DFT results

r2SCAN+rVV10 gives C10H15ClN4O4 (space group P21) a field gradient Vzz (Cl) of 33.9 ×10²¹ V/m², a field gradient's asymmetry (Cl) of 0.05, a quadrupole coupling size (Cl) of 67.0 MHz and a highest NQR line (Cl) of 33.5 MHz.
r2SCAN+rVV10 predicts that C14H10N4O6 (space group P21/c, No. 14) has an energy above hull of 412 meV/atom, a cohesive energy of 5.09 eV/atom and a density of 1.68 g/cm³.
r2SCAN meta-GGA gives HfTi2V (space group P4/mmm, No. 123) a unscreened plasma energy of free electrons of 3.65 eV, a least unscreened plasma energy over polarisations of 3.31 eV, a lowest plasmon of 8.97 eV, a sunlight absorbed by an opaque piece of 44 %, a daylight through a 10 nm film of 27 % and a width of hyperbolic range of 0.00 eV.
r2SCAN meta-GGA predicts that LaIrGa5 (space group P4/mmm) has a width of hyperbolic range of 0.00 eV and a mean interband ε2 from 800 to 2500 nm of 31.